| compound | case | method | remark | ¹⁷O QCC (C_Q) [MHz] |
|---|---|---|---|---|
| InGaZnO4 in the amorphous state | O atom (bonded to 2 In, 1 Ga and 1 Zn; 3.28 Å from the defect) at an O vacancy holding one H (charge -1; as H on metal; the missing O was bonded to 2 In and 1 Ga; nearest metals In at 1.9 Å, In at 2.5 Å, Ga at 3.1 Å, Ga at 3.7 Å and Ga at 3.8 Å) | HSE06 on r2SCAN geometries | such values missed their lab check; a learned potential made the glass; it may ionize in a larger cell; metals trap two of the electrons, and in HSE06 such forms are almost never as stable as charge +1; the sign means little, as η is near 1 | -3.01 |